Simulation summary

Task: estimate the r²SCAN result for an O atom (neighbours Zn at 1.93 Å (which has 4 O), Zn at 1.97 Å (3 O), In at 2.01 Å (4 O); 2.52 Å from the defect) at an O vacancy holding one H (charge -1; as H on metal; the missing O was bonded to 2 In, 1 Ga and 1 Zn; nearest metals Zn at 1.8 Å, In at 1.8 Å, Ga at 1.9 Å, In at 2.7 Å and Ga at 3.3 Å) in amorphous InGaZnO₄ cooled from the melt at 270 K/ps (remark: such values missed their lab check; a learned potential made the glass; it may ionize in a larger cell; metals trap two of the electrons, and in HSE06 such forms are almost never as stable as charge +1; includes a lasting rearrangement of the glass; the sign means little, as η is near 1).
Answer: quadrupole coupling C_Q of ¹⁷O 4.67 MHz and field-gradient asymmetry η 0.92